DFT results

We ran r²SCAN on CaMg₄Ga intermetallic (Pmma) and found that its mean Bader basin volume (Ca) is 17.6 Å³, its mean Bader basin volume (Mg) is 17.8 Å³ and its mean Bader basin volume (Ga) is 54.8 Å³. We ran r²SCAN on Hf2MnGe2 (C2/m) and found that its mean Bader basin volume (Hf) is 15.7 Å³, its mean Bader basin volume (Mn) is 13.6 Å³ and its mean Bader basin volume (Ge) is 20.5 Å³. We ran r²SCAN+U on SrLaCuSbO6 (Pc) and found that its mean Bader basin volume (Sr) is 15.8 Å³, its mean Bader basin volume (La) is 18.0 Å³, its mean Bader basin volume (Cu) is 9.1 Å³, its mean Bader basin volume (Sb) is 8.7 Å³ and its mean Bader basin volume (O) is 12.8 Å³. We ran r²SCAN on Ca₂RuGa₂ intermetallic (Immm) and found that its mean Bader basin volume (Ca) is 14.8 Å³, its mean Bader basin volume (Ru) is 31.4 Å³ and its mean Bader basin volume (Ga) is 24.5 Å³. When Y2MgSn (P4/mmm) is calculated with r²SCAN, the mean Bader basin volume (Y) is 20.9 Å³, the mean Bader basin volume (Mg) is 19.1 Å³ and the mean Bader basin volume (Sn) is 45.0 Å³. When MnZn₂ intermetallic (P6̄2m) is calculated with r²SCAN, the mean Bader basin volume (Mn) is 13.3 Å³ and the mean Bader basin volume (Zn) is 14.6 Å³. We ran r²SCAN+rVV10 on Ca₂As₂Te (I4/mmm) and found that its mean Bader basin volume (Ca) is 14.2 Å³, its mean Bader basin volume (As) is 26.9 Å³ and its mean Bader basin volume (Te) is 44.3 Å³. We ran r²SCAN on BaNi₂Rh intermetallic (Pmmn) and found that its mean Bader basin volume (Ba) is 28.1 Å³, its mean Bader basin volume (Ni) is 15.8 Å³ and its mean Bader basin volume (Rh) is 23.0 Å³. We ran r²SCAN on V₆CoNi intermetallic (Pm3̄) and found that its mean Bader basin volume (V) is 11.2 Å³, its mean Bader basin volume (Co) is 16.1 Å³ and its mean Bader basin volume (Ni) is 15.7 Å³. We ran r²SCAN on Ti₃CuGa₃ intermetallic (C2/m) and found that its mean Bader basin volume (Ti) is 12.2 Å³, its mean Bader basin volume (Cu) is 15.6 Å³ and its mean Bader basin volume (Ga) is 18.5 Å³. We ran r²SCAN+rVV10 on the sodium lanthanum selenide NaLa₅Se₈ (I4̄) and found that its mean Bader basin volume (Na) is 9.7 Å³, its mean Bader basin volume (La) is 21.3 Å³ and its mean Bader basin volume (Se) is 31.8 Å³. We ran r²SCAN on Sr₄Ca₃ intermetallic (Immm) and found that its mean Bader basin volume (Sr) is 39.7 Å³ and its mean Bader basin volume (Ca) is 63.8 Å³. We ran r²SCAN on LaPtAl₄ intermetallic (Cmcm) and found that its mean Bader basin volume (La) is 22.3 Å³, its mean Bader basin volume (Pt) is 36.1 Å³ and its mean Bader basin volume (Al) is 14.7 Å³. When the cesium thallium iridium chloride Cs₂TlIrCl₆ (Fm3̄m) is calculated with r²SCAN+rVV10, the mean Bader basin volume (Cs) is 38.8 Å³, the mean Bader basin volume (Tl) is 26.9 Å³, the mean Bader basin volume (Ir) is 14.9 Å³ and the mean Bader basin volume (Cl) is 29.8 Å³. When Ti6MnSe2 (P-62m) is calculated with r²SCAN, the mean Bader basin volume (Ti) is 12.4 Å³, the mean Bader basin volume (Mn) is 21.3 Å³ and the mean Bader basin volume (Se) is 22.8 Å³. When Sc4AgGaAl2 (R-3m) is calculated with r²SCAN, the mean Bader basin volume (Sc) is 12.4 Å³, the mean Bader basin volume (Ag) is 26.2 Å³, the mean Bader basin volume (Ga) is 26.9 Å³ and the mean Bader basin volume (Al) is 26.4 Å³. When Ca2YIn2 (Pnma) is calculated with r²SCAN, the mean Bader basin volume (Ca) is 16.7 Å³, the mean Bader basin volume (Y) is 20.6 Å³ and the mean Bader basin volume (In) is 45.8 Å³. When BaSr₅Ca₆ intermetallic (Immm) is calculated with r²SCAN, the mean Bader basin volume (Ba) is 45.4 Å³, the mean Bader basin volume (Sr) is 36.0 Å³ and the mean Bader basin volume (Ca) is 63.2 Å³. We ran r²SCAN+rVV10 on the cesium cerium scandium sulfide CsCeScS₅ (Cmcm) and found that its mean Bader basin volume (Cs) is 35.0 Å³, its mean Bader basin volume (Ce) is 17.5 Å³, its mean Bader basin volume (Sc) is 10.2 Å³ and its mean Bader basin volume (S) is 28.7 Å³. When the calcium nickel antimonide CaNiSb (Pnma) is calculated with r²SCAN, the mean Bader basin volume (Ca) is 13.6 Å³, the mean Bader basin volume (Ni) is 17.9 Å³ and the mean Bader basin volume (Sb) is 30.2 Å³. When YNpO₄(OH)₂ (P1̄) is calculated with r²SCAN, the mean Bader basin volume (Y) is 12.8 Å³, the mean Bader basin volume (Np) is 13.4 Å³, the mean Bader basin volume (O) is 15.5 Å³ and the mean Bader basin volume (H) is 2.4 Å³. When YMg₈Zn₄ intermetallic (I4/mmm) is calculated with r²SCAN, the mean Bader basin volume (Y) is 21.1 Å³, the mean Bader basin volume (Mg) is 9.6 Å³ and the mean Bader basin volume (Zn) is 37.7 Å³. When the barium silver gold telluride BaAgAuTe₂ (Cmme) is calculated with r²SCAN+rVV10, the mean Bader basin volume (Ag) is 21.1 Å³, the mean Bader basin volume (Ba) is 28.5 Å³, the mean Bader basin volume (Au) is 26.3 Å³ and the mean Bader basin volume (Te) is 36.3 Å³. We ran r²SCAN+rVV10 on the europium scandium telluride EuSc₂Te₄ (P2/m) and found that its mean Bader basin volume (Eu) is 21.4 Å³, its mean Bader basin volume (Sc) is 11.9 Å³ and its mean Bader basin volume (Te) is 44.8 Å³.